Ta₂Al₃ in C2/m by HISS -> V/N 16 Å3/atom
YAg₂ in I4/mmm by r2SCAN -> V/N 21 Å3/atom
MgNi₂In in P6₃/mmc by PET-OMat-S (machine-learned potential) -> V/N 15 Å3/atom
Cu₂MnGeSe₃Te in Cm by PET-OMat-S (machine-learned potential) -> V/N 24 Å3/atom
YHfNb₂Ge₂ in P4mm by HSE06 -> V/N 20 Å3/atom
Mg₇ZnGe₄ in P-43m by PET-OMAD-S (machine-learned potential) -> V/N 21 Å3/atom
Al₃BP₃Sb in Amm2 by r2SCAN+D3(BJ) -> V/N 20 Å3/atom
Ra2LaOsO6 in Fm-3m by r2SCAN (remark: not the ground state) -> V/N 16 Å3/atom